Calculated properties

At the DFT (PBEsol) level, Ti₃Ni₃PtSb₄ (Cm) (lattice parameters set to Ti₃Ni₃PtBi₄ values) shows an electron effective mass of 0.90 m_0.